compound & case & functional & remark & result \\
\hline
the aqueous cleavage of the Si-O bond of Si(OH)3-OH by water & 4 further explicit waters, in pure water, associative path & B3LYP-D4/C-PCM & this method missed its lab check & free energy rise between the two structures that determine the ωB97M-V barrier (25 °C) 88.7 kJ/mol \\
adsorbate-free Ta (110) facet & surface Ta atom (bonded to 10 Ta, and to 5 C of the adsorbate; level with the adsorbate-free surface's top heavy atom) beside intact adsorbed HfCp(NMe2)3, coverage 0.81 × 10¹⁴ cm⁻² & r2SCAN on r2SCAN+rVV10 geometries & partly dissociated, with a bond stretched by over 18% & initial-state Bader charge of Ta (no core hole) 0.44 e; atoms-in-molecules (AIM) charge on Ta with the core vacancy present and its charge counted -0.28 e \\